When interstitial H near the interface of amorphous La2O3 on amorphous SiO2 (2.8 Å into the amorphous La2O3 from interface 1, bonded to 1 La + 1 O at charge +1, bonded to 4 La at charge -1) is calculated with HSE06 (remark: one site in one model; shallow levels aren't counted; its depth differs with its charge), the stable charge with the Fermi level at the VBM of amorphous La2O3 is 1 e and the stable charge with the Fermi level at the CBM of amorphous La2O3 is -1 e.